Computed values

Formula	Symmetry	System	Functional	Result
orthorhombic Si4TiZr	Amm2	+3% biaxial strain in the (001) plane, other dimensions held	PW91	electronic DOS in a window of about ±0.2 eV centered on the Fermi energy 0.275 states/eV per atom
orthorhombic C4Si3Sn	Pmm2	-	DFT-PBEsol	polycrystalline longitudinal sound velocity 9.397 km s⁻¹; transverse wave speed c_T in a polycrystalline solid 5.782 km s⁻¹; θ_D from elastic constants 839.4 K